Calculated properties

## anion fragmentation (Ir(SiH$_3$)(CO)$_4$⁻ → Ir(CO)$_4$ + SiH$_3$⁻, gas phase)
ωB97M-V//ωB97X-D3(BJ) results
remark: not checked against measurements
0 K dissociation energy: 2.43 eV

## amorphous oxide with a metal composition of In:Ga:Zn = 1:1:2, metal atom (of those within 4 Å) whose 1s level changes most at an O vacancy (charge +2)
r2SCAN ΔSCF results
remark: not checked against measurements; a learned potential made the glass; some sites aren't minima in HSE06; most sites include a lasting rearrangement of the glass
Ga 2p binding energy shift scatter (1σ, 4 sites where the selected atom is Ga): 0.35 eV

## monoclinic HfO2 [P21/c], Fe on Hf's site, net spin 6 μB at charge +2 and 5 μB at charge +1
DD-r2SCAN results
remark: the same atoms are lower as another defect; the spin is unsure
mass-weighted structural difference ΔQ = (Σ m$_i$ ΔR_i²)^½ between charge states +2 and +1: 3.14 amu^½ Å
maximum atomic displacement between charge states +2 and +1: 0.15 angstrom

## amorphous SiO2 with 4.1 Si-CH3 per nm², I atom (bonded to Si of the surface) of reacted HfI4 (split into HfI3 (on O) and I (on Si)), coverage 0.69 per nm²
r2SCAN on r2SCAN+rVV10 geometries results
remark: one small patch, and a learned potential made the glass; other products may be lower
initial-state Bader charge of I (no core hole): -0.59 e
I Bader charge (core-hole state, incl. hole charge): 0.10 e
extra electrons in the adsorbate's Bader volumes with the core hole relative to the ground state (overestimate of charge transfer): 0.26